Computed values

Crystal; Symmetry; Case; Functional; Remark; Result
rhombohedral elemental bismuth(0001) surface; R-3m, #166; 15.5-Å-thick slab; GGA-PBEsol; -; D(E) averaged from about 0.2 eV below to about 0.2 eV above EF 0.137 states/eV per atom
3R-tantalum disulphide; -; two-dimensional (2D) nanosheet, 1L; DFT-LDA; -; D(E) averaged from about 0.2 eV below to about 0.2 eV above EF 0.752 states/eV per atom
Ta3B4(010) surface; Immm, #71; 4.9-Å-thick slab; GGA-PBE; -; D(E) averaged from about 0.2 eV below to about 0.2 eV above EF 0.688 states/eV per atom
HfTiS2Se2; Pm; -; WC; doubtful; D(E) averaged from about 0.2 eV below to about 0.2 eV above EF 0.141 states/eV per atom
HfTiB2(100) surface; Pmn2_1, #31; 4.7-Å-thick slab; GGA-PBE; -; D(E) averaged from about 0.2 eV below to about 0.2 eV above EF 0.842 states/eV per atom
Lu2Pd2In; -; slab model of the (100) surface, slab thickness of about 8 Å, surface indexed in the ordered cell; DFT-LDA; doubtful; D(E) averaged from about 0.2 eV below to about 0.2 eV above EF 0.694 states/eV per atom
Ta2CAl(11-20) surface; R-3m, #166; 7.7-Å-thick slab; GGA-PBE; -; D(E) averaged from about 0.2 eV below to about 0.2 eV above EF 0.584 states/eV per atom
Ge3Si2C; Imm2; -; GGA-PBEsol; -; D(E) averaged from about 0.2 eV below to about 0.2 eV above EF 0.101 states/eV per atom
B2 CoAl; Pm-3m; (110) surface, 8.1 Å film; r²SCAN; -; D(E) averaged from about 0.2 eV below to about 0.2 eV above EF 0.632 states/eV per atom
PtCdPb; -; (110) film, about 9 Å thick, with Hg for the outermost Cd; DFT-LDA; doubtful; D(E) averaged from about 0.2 eV below to about 0.2 eV above EF 0.493 states/eV per atom
TiVC2(10-10) surface; R-3m, #166; 3.5-Å-thick slab; r²SCAN; -; D(E) averaged from about 0.2 eV below to about 0.2 eV above EF 0.378 states/eV per atom
Cu3Al(010) surface; P2_1/m, #11; 4.0-Å-thick slab; PBE+D3; doubtful; D(E) averaged from about 0.2 eV below to about 0.2 eV above EF 0.379 states/eV per atom
gold; -; slab model of the (311) surface, thickness ~9 Å, Al replacing the outermost Au atoms; GGA-PBEsol; -; D(E) averaged from about 0.2 eV below to about 0.2 eV above EF 0.369 states/eV per atom
PtPb4; P4/nbm; (101) surface, 4.4 Å film; GGA-PBE; -; D(E) averaged from about 0.2 eV below to about 0.2 eV above EF 0.482 states/eV per atom
WGeSi(100) surface; I4mm, #107; 8.1-Å-thick slab; r²SCAN; -; D(E) averaged from about 0.2 eV below to about 0.2 eV above EF 0.510 states/eV per atom
bcc indium metal(111) surface; -; 6.6-Å-thick slab; r²SCAN; doubtful; D(E) averaged from about 0.2 eV below to about 0.2 eV above EF 0.527 states/eV per atom
PdCu5; C2/m; -; GGA-PBE; -; D(E) averaged from about 0.2 eV below to about 0.2 eV above EF 0.306 states/eV per atom
β-elemental tin(110) surface; I4_1/amd, #141; 16.5-Å-thick slab; GGA-PBEsol; doubtful: the k-mesh, or the interpolation on it, may be too coarse; D(E) averaged from about 0.2 eV below to about 0.2 eV above EF 0.572 states/eV per atom
Ni2AuSn; Fm-3m, #225; -; DFT-LDA; -; "D(E) averaged from about 0.2 eV below to about 0.2 eV above EF 0.558 states/eV per atom; average Fermi velocity 6.349 10⁵ m/s"
TiS; P63/mmc; -; GGA-PBE; -; D(E) averaged from about 0.2 eV below to about 0.2 eV above EF 0.561 states/eV per atom
η-AuSn4; Ccce, #68; -; GGA-PBEsol; -; D(E) averaged from about 0.2 eV below to about 0.2 eV above EF 0.451 states/eV per atom
MoNi4; I4/m; (110) surface, 4.1 Å film; vdW-DF2; -; D(E) averaged from about 0.2 eV below to about 0.2 eV above EF 1.520 states/eV per atom
BaSr(010) surface; Cmmm, #65; 16.8-Å-thick slab; GGA-PBE; -; D(E) averaged from about 0.2 eV below to about 0.2 eV above EF 1.183 states/eV per atom
NiAs-type PtPb(10-10) surface; -; 3.7-Å-thick slab; GGA-PBEsol; -; D(E) averaged from about 0.2 eV below to about 0.2 eV above EF 0.598 states/eV per atom
SnSi4C3Ge2; R3m; (11-20) surface, 5.3 Å film; GGA-PBE; -; D(E) averaged from about 0.2 eV below to about 0.2 eV above EF 0.226 states/eV per atom
MgPb2(11-20) surface; P-6m2, #187; 3.5-Å-thick slab; GGA-PBEsol; doubtful; D(E) averaged from about 0.2 eV below to about 0.2 eV above EF 0.442 states/eV per atom
ZrMoN2(11-20) surface; P-6m2, #187; 7.3-Å-thick slab; GGA-PBEsol; -; D(E) averaged from about 0.2 eV below to about 0.2 eV above EF 0.435 states/eV per atom
omega-phase titanium(11-20) surface; -; 4.6-Å-thick slab; GGA-PBE; -; D(E) averaged from about 0.2 eV below to about 0.2 eV above EF 2.312 states/eV per atom
NbC; P63/mmc; (10-10) surface, 5.4 Å film; GGA-PBEsol; -; D(E) averaged from about 0.2 eV below to about 0.2 eV above EF 0.449 states/eV per atom
PdPb2(101) surface; I4/mcm, #140; 11.3-Å-thick slab; GGA-PBEsol; doubtful; D(E) averaged from about 0.2 eV below to about 0.2 eV above EF 0.422 states/eV per atom
hcp Ru; P63/mmc; (0001) surface, 17.2 Å film; DFT-LDA; -; D(E) averaged from about 0.2 eV below to about 0.2 eV above EF 1.015 states/eV per atom
PdNiSi2; P21/m; -; GGA-PBE; -; D(E) averaged from about 0.2 eV below to about 0.2 eV above EF 0.311 states/eV per atom